DFT results

formula & space group & functional & result & measured \\
\hline
Ca2MgZn3 & R-3m & PBEsol & K0 46 GPa & - \\
plumbic oxide & #12 & r²SCAN & a 15.58 Å; unit-cell edge length b 3.396 Å; c-axis length 5.018 Å; theoretical density 9.011 g/cm3; mean NN distance 2.164 Å; lattice parameter β (conventional cell) 95.16 degrees & PbO2 (P42/mnm): density 9.4 g/cm³ (298 K) \\